Simulation summary

bare Mo(110) surface, bis(ethylbenzene)molybdenum adsorbed on a full inhibitor layer of butanethiol (bound by BuSH → C4H9S* + ½ H2; 5.9 per nm²), 1.54 nm² cell | r2SCAN+rVV10 (remark: not checked against measurements; a structure isn't fully relaxed) | E_ads of the molecule (negative = bound): -0.47 eV
bare a-InGaZnO4 surface, Si atom (bonded to 3 H and N, and to O of the surface) of intact adsorbed SiH3(NMe2), coverage 0.86 per nm² | PBEsol ΔSCF on r2SCAN+rVV10 geometries (remark: its lab check passed, but had no case like this; one small patch, and a learned potential made the glass; at best metastable, as a reacted form is lower) | silicon 2p3/2 ionisation energy referred to the adsorbate-free surface's vacuum level after calibration against a single measured line: 106.58 eV
4H-silicon carbide, V_C-As_Si pair, 4H polytype, charge +1, on the C site with 4 Si at 1.88 to 1.90 Å and the Si site with 4 C at 1.89 to 1.90 Å, atom: As with 3 C at 1.97 Å, part of the defect | r2SCAN ΔSCF (remark: such values missed their lab check) | ΔE_B(As 3d) relative to As_Si (q = +1): -1.53 eV | initial-state As 3d binding-energy shift with respect to the As_Si defect with charge +1: -1.56 eV | core-hole screening contribution to the As 3d binding-energy shift with respect to substitutional As_Si with charge +1: 0.03 eV
a-Al2O3 slab with 7.2 surface OH per nm², reaction [C5H7O2]* + HfCl4 → Cl* + [C5H7O2]HfCl3* at a full inhibitor layer of acetylacetone (enol) (bound by Hacac + OH* → C5H7O2* + H2O; 3.6 per nm²), 1.11 nm² cell | optB88-vdW//r2SCAN+rVV10 (remark: not checked against measurements; an unconfirmed saddle; one patch of a glass that a learned potential made; the slab has a lower form) | apparent barrier (transition state vs. separated reactants): -0.33 eV | energy barrier with respect to the adsorbed state: 1.37 eV
a-In-Ga-O (cation ratio In:Ga = 1:2), O atom (bonded to 1 In and 2 Ga; 2.44 Å from the defect) at an O vacancy holding one H (charge -1; as H on metal; the missing O was bonded to 1 In and 3 Ga; nearest metals In at 2.0 Å, Ga at 2.1 Å, Ga at 2.2 Å, Ga at 2.4 Å and Ga at 3.2 Å) | DFT (r2SCAN) (remark: such values missed their lab check; a learned potential made the glass; metals trap two of the electrons, and in HSE06 such forms are almost never as stable as charge +1) | ¹⁷O quadrupolar coupling constant C_Q: 5.41 MHz | η (EFG): 0.77
α-quartz silica (space group No. 154), C_Si center, net spin 1 μB at charge +1 and 0 μB at charge 0 | DFT (r2SCAN) (remark: from an extrapolated curve; such values missed their lab check) | relaxation energy in charge state +1, from the equilibrium geometry of charge state 0: 1.65 eV
near-interfacial V_O in an amorphous Al2O3/InGa3Zn2O8 bilayer, both layers amorphous, 1.2 Å into the amorphous Al2O3 from interface 2, at a site bonded to 3 Al | hybrid DFT (HSE06) (remark: one site in one model) | net spin moment, q = +2: 0.00 μB | minimum aluminum–aluminum separation across the vacancy in the +2 charge state: 4.55 Å
gas-phase protolysis Mo(CH2CHCH2)Cp(CO)2 + HCl → MoCpCl(CO)2 + CH3CHCH2 | ωB97X-D3(BJ) | entropy of the singlet transition state for step 1 of 2 relative to the separated reactants at 298 K and 1 bar: -144.0 J/(mol K) | vibrational zero-point term in H(TS) − H(separated reactants) for elementary step 1 of 2 along the singlet route: 1.4 kJ mol⁻¹